DFT results

* BaInGaF6 (P3m1, #156), Ba-on-In antisite (Ba_In): r²SCAN with HSE06 band edges zero phonon line (hole capture at charge 0) 3.23 eV, relaxation energy (hole capture at charge 0) 2.44 eV, mean phonon energy (hole capture at charge 0) 40 meV, lower bound on the Huang Rhys factor (hole capture at charge 0) 60.3, classical barrier to nonradiative capture (hole capture at charge 0) 0.07 eV
* Bi2Te3 (bismuth telluride) (C2/m, #12), vacant Bi site (Va_Bi), crystallographic site 4i, (x, y, z) = (0.02, 0, 0.29): r²SCAN+rVV10 with HSE06 band edges transition level above valence band (+1/-1) 0.39 eV, transition level below conduction band (+1/-1) 0.15 eV, transition level above valence band (-1/-3) 0.44 eV, transition level below conduction band (-1/-3) 0.10 eV